First-principles data

| Compound | Symmetry | Case | Functional | Remark | Initial-state ΔE_B(Zr 3d), defective minus perfect crystal, for a single atom 3.3 Å from the defect centre (lower signed value of 2 site types there) [eV] | Initial-state Zr 3d core-level shift (CLS, binding-energy scale) from pristine bulk for one atom in the shell 3.3 Å from the defect center, higher in value of the shell's 2 site classes [eV] | Initial-state ΔE_B(Zr 3d), defective minus perfect crystal, for a single atom 3.4 Å from the defect centre (lower signed value of 2 site types there) [eV] | Initial-state Zr 3d core-level shift (CLS, binding-energy scale) from pristine bulk for one atom in the shell 3.4 Å from the defect center, higher in value of the shell's 2 site classes [eV] | Initial-state Zr 3d core-level binding energy shift relative to the pristine crystal for an atom 3.6 Å from the defect center [eV] |
|---|---|---|---|---|---|---|---|---|---|
| HfZrO4 | Pc | vacancy of Hf, polar orthorhombic phase, Hf and Zr in alternate (001) planes, charge -4 | DFT (r2SCAN) | such values missed their lab check, which had only other elements | -0.80 | -0.67 | -0.84 | -0.68 | -0.86 |